DFT results

| crystal | system | functional | remark | IR band strength gained per cell, quoted for a single line with the same peak height [km/mol] |
|---|---|---|---|---|
| hydroxylated α-Al2O3(0001), with 15.3 bridging OH per nm² | gain peak (mostly the antisymmetric deformation of CH3 bonded to C) in the infrared difference spectrum (after less before, reacting groups only, field normal to the surface, 20 cm-1 line width) of the step Ru(dmbd)(CO)3 → Ru(dmbd)(CO)2* + CO (dmbd = 2,3-dimethylbutadiene), 1.4 nm² cell | r²SCAN+rVV10 | not checked against measurements; the product may have lower forms | 12 |